DFT (r2SCAN) run on TaN (P-62m), ε phase, (01-10)[2-1-10] shear, other stress components relaxed finished: length of the most stretched Ta–N bond at 17.5% shear strain = 2.139 Å, length of the most stretched Ta–N bond at 21% shear strain = 2.165 Å, length of the most stretched Ta–N bond at 24.5% shear strain = 2.192 Å, length of the most stretched Ta–N bond at 25.6% shear strain = 2.189 Å, length of the most stretched Ta–N bond at 28% shear strain = 2.169 Å